Simulation summary

Crystal; System; Theory; Remark; Result
amorphous SiO2 with 4.1 OH per nm², carrying the product of O-H* + Ru(cymene)(chd) → O-Ru(cymene)(chd·H)*; reaction Ru(cymene)(chd·H)* + H2 → RuH(cymene)* + chd·H2, 1.45 nm² cell, gas at 10 Pa; transition-state theory on rev-vdW-DF2//r2SCAN+rVV10; "not checked against measurements; a higher saddle may lie on the way; a lower path may exist; a structure isn't fully relaxed; one patch of a glass that a learned potential made; the precursor's own reaction is doubtful; the slab has a lower form; with estimated vibrations"; "log10 of the net rate per site in s⁻¹, ignoring competing reactions (150 °C) -12.0; log10 of the net rate per site in s⁻¹, ignoring competing reactions (250 °C) -9.1; log10 of the net rate per site in s⁻¹, ignoring competing reactions (350 °C) -7.2; log10 of the net rate per site in s⁻¹, ignoring competing reactions (450 °C) -5.8"
bare TiN(100); "reaction C3H7Cl2Si* + H2 → C3H8Cl2Si + H* at a full inhibitor layer of trichloro(propyl)silane (bound by Si(nPr)Cl3 → SiC3H7Cl2* + Cl*; 1.7 per nm²), 1.78 nm² cell, gas at 10 Pa"; transition-state theory on rev-vdW-DF2//r2SCAN+rVV10; r2SCAN+rVV10 missed its lab check on layers' densities and losses; "Arrhenius activation energy of the reaction from the adsorbed state (250 °C) 1.21 eV; log10 of the rate constant of the reaction from the adsorbed state in s⁻¹ (250 °C) 0.6; log10 of the reverse rate constant in s⁻¹ (250 °C) 9.3; Arrhenius activation energy of desorption of the gaseous product (250 °C) 1.24 eV; log10 of the rate constant of desorption of the gaseous product in s⁻¹ (250 °C) 5.6; log10 of the reaction probability per collision (250 °C) -16.1"
Cl-covered m-HfO₂(-111) (terminal: 2.3 nm⁻², bridging: 6.9 nm⁻²); reaction Mo(CO)6 → Mo(CO)5* + CO, 1.31 nm² cell; optB88-vdW//r2SCAN+rVV10; "not checked against measurements; includes the strain of a crowded layer"; "reaction energy (from the separated reactants to the adsorbed products) 0.41 eV; reaction energy (from the separated reactants to the separated products) 0.62 eV; desorption energy of the gaseous product 0.22 eV"
bare W(110) surface; "reaction Mo(C6H6)2 → C12H11Mo* + H* (by C-H scission) at a full inhibitor layer of butanethiol (bound by BuSH → C4H9S* + ½ H2; 6.1 per nm²), 1.48 nm² cell, gas at 10 Pa"; transition-state theory on optB88-vdW//r2SCAN+rVV10; "not checked against measurements; a structure isn't fully relaxed; from a constrained structure, not a true saddle; the final products' energy is unknown; the inhibitors move aside, over an unknown barrier; with estimated vibrations"; "log10 of the net rate per site in s⁻¹, ignoring competing reactions (150 °C) -71.8; log10 of the net rate per site in s⁻¹, ignoring competing reactions (250 °C) -58.3; log10 of the net rate per site in s⁻¹, ignoring competing reactions (350 °C) -49.0"
bare Ru(0001); "reaction Ru(tmm)(CO)3 → C7H5O3Ru* + H* (by C-H scission; Ru(tmm)(CO)3 = tricarbonyl(trimethylenemethane)ruthenium) at a full inhibitor layer of 1-hexene (bound by BuCHCH2 → C6H11* + ½ H2; 4.4 per nm²), 1.57 nm² cell"; r2SCAN+rVV10; "not checked against measurements; the inhibitors move aside, over an unknown barrier"; reaction energy (from the separated reactants to the adsorbed products) 0.93 eV